Relaxed structures from a DFT study of the aqueous equilibrium [Ge(H3SiO4)2(OH)2] + 2 H2O ⇌ [Ge(H3SiO4)2(OH)3(H2O)]⁻ + H⁺; ligand, in any protonation state: silicate

They can include metastable forms and fragments. Learned potentials proposed many of the starting structures.

A dissolved species (1 Ge, 11 H, 12 O and 2 Si atoms, charge -1, singlet), relaxed in B3LYP-D4 in a continuum of water:
26
pbc="F F F"
Ge 0.031 -0.09 -1.369
O -1.12 -0.295 0.098
Si -1.086 -0.91 1.577
O -2.458 -1.71 2.001
O 0.193 -1.918 1.774
O -1.024 0.381 2.612
O 0.51 1.652 -0.975
Si 1.098 2.302 0.381
O 2.16 1.25 1.074
O 1.836 3.706 -0.052
O -0.039 2.715 1.494
O 1.07 -0.376 -2.873
O 1.412 -0.911 -0.362
O -0.615 -2.409 -1.693
O -1.426 0.281 -2.442
H -2.619 -2.575 1.595
H 0.85 -1.75 1.049
H -0.936 0.221 3.564
H 2.108 0.361 0.638
H 2.076 4.331 0.649
H -0.435 1.956 1.979
H 0.559 -0.15 -3.664
H 2.071 -1.298 -0.957
H -1.578 -2.486 -1.608
H -0.428 -2.667 -2.61
H -2.207 0.389 -1.879

A dissolved species (1 Ge, 9 H, 11 O and 2 Si atoms, charge -1, singlet), relaxed in B3LYP-D4 in a continuum of water:
23
pbc="F F F"
Ge 0.719 -1.009 0.557
O -2.384 1.532 0.565
Si -2.307 -0.097 0.796
O -0.973 -0.601 0.033
O -3.671 -0.799 0.204
O -2.245 -0.504 2.378
O 1.87 2.121 -0.738
Si 1.509 0.954 -1.844
O 1.4 -0.478 -1.125
O 0.093 1.279 -2.618
O 2.647 0.99 -3.036
O 0.184 -1.564 2.296
O 1.623 0.379 1.325
O 1.319 -2.687 0.24
H -3.985 -0.52 -0.669
H 3.578 0.972 -2.77
H 0.048 2.072 -3.171
H -1.368 -0.942 2.574
H 1.471 0.391 2.282
H 0.109 -2.529 2.332
H -3.18 1.999 0.859
H 1.832 1.756 0.177
H 1.712 -2.715 -0.647

A dissolved species (1 Ge, 7 H, 10 O and 2 Si atoms, charge -1, singlet), relaxed in B3LYP-D4 in a continuum of water:
20
pbc="F F F"
Ge 0.584 1.663 0.174
O -1.123 1.241 0.407
Si -1.929 -0.165 0.63
O -2.212 -0.732 -0.894
O -3.386 0.102 1.316
O -1.066 -1.21 1.521
O 1.211 0.704 -1.177
Si 1.443 -0.952 -0.992
O 1.322 -1.281 0.558
O 0.343 -1.694 -1.977
O 2.863 -1.358 -1.725
O 1.528 1.299 1.632
O 0.544 3.39 -0.172
H -0.585 -1.459 -1.785
H -0.097 -1.322 1.2
H -3.429 0.358 2.249
H 3.678 -1.17 -1.237
H 1.429 3.767 -0.31
H -2.791 -1.503 -0.992
H 1.673 0.323 1.574

A dissolved species (1 Ge, 7 H, 10 O and 2 Si atoms, charge -1, singlet), relaxed in B3LYP-D4 in a continuum of water:
20
pbc="F F F"
Ge 0.921 -1.145 -0.777
O 1.479 -0.38 0.768
Si 1.318 1.207 1.112
O 1.423 2.063 -0.276
O -0.159 1.352 1.835
O 2.406 1.742 2.205
O -0.739 -1.719 -0.392
Si -2.089 -0.794 -0.534
O -2.401 -0.034 0.882
O -1.851 0.244 -1.776
O -3.406 -1.688 -0.901
O 0.85 0.077 -1.986
O 1.826 -2.657 -0.987
H -0.885 0.315 -2.031
H -0.442 2.227 2.145
H -1.656 0.462 1.29
H 3.325 1.871 1.927
H -3.895 -2.121 -0.185
H 2.749 -2.501 -1.246
H 1.227 1.479 -1.072

A dissolved species with 12 outer waters (1 Ge, 33 H, 23 O and 2 Si atoms, charge -1, singlet), relaxed in B3LYP-D4 in a continuum of water:
59
pbc="F F F"
Ge 0.21 -1.656 0.341
O -2.791 1.179 0.044
Si -2.703 -0.438 0.235
O -1.369 -1.119 -0.376
O -3.959 -1.082 -0.603
O -2.769 -0.803 1.846
O 0.841 1.628 -0.563
Si 1.121 0.516 -1.764
O 1.168 -0.959 -1.132
O -0.057 0.61 -2.899
O 2.52 0.922 -2.528
O -0.612 -2.343 1.926
O 1.026 -0.38 1.367
O 0.746 -3.324 -0.097
H -4.823 -0.647 -0.546
H 3.323 1.033 -1.943
H -0.224 1.492 -3.337
H -2.036 -1.445 2.079
H 0.862 -0.495 2.33
H -0.866 -3.278 1.812
H -2.25 1.751 0.651
H 0.827 1.219 0.329
H 0.956 -3.388 -1.062
O 0.646 -1.187 4.029
H 0.02 -0.713 4.625
H 0.092 -1.77 3.46
O -0.55 3.912 -1.23
H -0.055 3.131 -0.888
H -0.006 4.677 -0.99
O -1.379 2.612 1.844
H -1.843 2.244 2.633
H -1.587 3.558 1.837
O -0.904 -5.147 1.043
H -0.282 -4.604 0.497
H -1.698 -5.241 0.496
O 1.096 -3.604 -2.823
H 0.816 -4.492 -3.091
H 0.414 -2.996 -3.204
O -0.341 3.09 -3.881
H 0.612 3.204 -4.106
H -0.44 3.512 -2.995
O -1.06 0.234 5.707
H -1.553 -0.346 6.307
H -1.729 0.563 5.059
O -2.724 1.137 3.737
H -2.826 0.407 3.073
H -3.624 1.415 3.965
O 3.746 -0.367 1.178
H 2.757 -0.363 1.244
H 4.058 -0.097 2.055
O 2.399 3.003 -4.347
H 2.908 3.743 -3.983
H 2.519 2.269 -3.697
O -0.816 -1.87 -3.81
H -0.831 -1.853 -4.779
H -0.584 -0.949 -3.542
O 4.606 1.169 -0.88
H 4.686 2.083 -0.568
H 4.316 0.648 -0.085

A dissolved species with 12 outer waters (1 Ge, 35 H, 24 O and 2 Si atoms, charge -1, singlet), relaxed in B3LYP-D4 in a continuum of water:
62
pbc="F F F"
Ge -0.54 0.905 0.39
O -0.202 -2.515 2.853
Si -0.698 -2.174 1.317
O 0.068 -0.854 0.776
O -2.321 -1.985 1.228
O -0.339 -3.472 0.378
O 0.843 -0.403 -2.727
Si -0.755 -0.73 -2.393
O -1.212 0.306 -1.251
O -1.654 -0.497 -3.743
O -0.946 -2.325 -2.096
O -0.805 2.707 -0.023
O -2.233 0.653 1.157
O 0.381 1.429 1.956
O 1.354 1.09 -0.551
H -0.093 -1.705 3.418
H -2.532 -1.01 1.194
H 0.592 -3.827 0.447
H 1.55 -1.104 -2.62
H -1.747 0.444 -4.025
H -0.633 -2.751 -1.268
H -1.508 2.822 -0.702
H -2.298 0.938 2.094
H 0.242 2.374 2.118
H 1.323 0.606 -1.412
H 1.543 2.037 -0.769
O -0.061 -0.104 4.078
H 0.587 0.068 4.777
H 0.186 0.493 3.313
O 1.112 2.04 -4.056
H 1.148 1.143 -3.652
H 1.553 1.948 -4.913
O -2.559 1.088 3.919
H -2.488 2 4.236
H -1.697 0.672 4.152
O -2.83 3.149 -1.924
H -2.456 2.786 -2.755
H -3.4 2.441 -1.544
O 1.427 3.774 -0.943
H 0.51 3.532 -0.621
H 1.325 3.961 -1.888
O 1.586 -4.523 3.424
H 2.251 -4.187 4.044
H 0.943 -3.783 3.309
O 2.228 -4.226 0.74
H 2.141 -4.421 1.702
H 2.57 -3.304 0.709
O 2.768 -2.124 -2.164
H 2.881 -1.867 -1.215
H 3.611 -1.91 -2.593
O 3.046 0.714 2.217
H 2.108 1.003 2.086
H 3.578 1.44 1.861
O 2.678 -1.5 0.494
H 1.722 -1.238 0.523
H 3.093 -0.805 1.049
O -1.614 2.189 -4.271
H -0.624 2.255 -4.269
H -1.902 2.543 -5.126
O -4.257 1.2 -0.54
H -4.996 1.579 -0.041
H -3.551 1.015 0.136
